Calculated properties

compound & case & theory & remark & result \\
\hline
amorphous gallium zinc oxide with an atomic Ga:Zn ratio of 1:5 & Zn atom (bonded to 4 O; 3.53 Å from the defect) at interstitial H (charge +1; as a hydroxyl; nearest metals Zn at 2.4 Å, Zn at 2.4 Å, Zn at 2.5 Å, Zn at 2.5 Å and Zn at 2.7 Å) & LAK on r2SCAN geometries & such values missed their lab check; a learned potential made the glass & ⁶⁷Zn quadrupolar coupling constant C_Q 32.7 MHz \\
amorphous indium zinc oxide with an atomic In:Zn ratio of 1:2 & Zn atom (bonded to 4 O at 1.91 to 2.04 Å), defect-free, melt-quenched sample 6 & HSE06 on r2SCAN geometries & such values missed their lab check; a learned potential made the glass & ⁶⁷Zn quadrupolar coupling constant C_Q 30.1 MHz \\
amorphous mixed oxide of indium, gallium and zinc in the atomic proportions 1:3:6 & Zn atom (with a share of the trapped electrons; neighbours O at 1.92, 1.92 and 2.33 Å; nearest metal Zn at 2.45 Å; 4.58 Å from the defect) at interstitial H (charge -1; as a hydroxyl; nearest metals Zn at 2.4 Å, Ga at 2.4 Å, Zn at 2.5 Å, Zn at 2.6 Å and Ga at 2.6 Å) & HSE06 on r2SCAN geometries & such values missed their lab check; a learned potential made the glass; metals trap two of the electrons, and in HSE06 such forms are almost never as stable as charge +1; includes a lasting rearrangement of the glass & ⁶⁷Zn quadrupolar coupling constant C_Q 34.6 MHz; quadrupole asymmetry parameter η 0.47 \\
amorphous indium zinc oxide with an atomic In:Zn ratio of 1:5 & Zn atom (bonded to 4 O at 1.93 to 2.12 Å), defect-free, melt-quenched sample 4 & HSE06 on r2SCAN geometries & such values missed their lab check; a learned potential made the glass & ⁶⁷Zn quadrupolar coupling constant C_Q 21.9 MHz \\
amorphous Ga-Zn oxide (Ga:Zn = 1:2) & Zn atom (bonded to 4 O; 3.97 Å from the defect) at an O vacancy holding one H (charge +1; as H on metal; the missing O was bonded to 2 Ga and 1 Zn; nearest metals Zn at 1.9 Å, Ga at 2.0 Å, Ga at 2.4 Å, Zn at 3.2 Å and Ga at 3.3 Å) & LAK on r2SCAN geometries & such values missed their lab check; a learned potential made the glass & ⁶⁷Zn quadrupolar coupling constant C_Q 18.9 MHz \\